First-principles data

V_O near the a-SiO$_{2}$/β-Ga$_{2}$O$_{3}$(010) interface, 0.4 Å from interface 1 in a-SiO$_{2}$, coordinated by 2 Ga and 1 Si / r2SCAN (remark: one site in one model; not converged with the cell's size; the same calculation in HSE06 missed its lab check) / (+2/0) charge transition level above the VBM of β-Ga$_{2}$O$_{3}$: 2.17 eV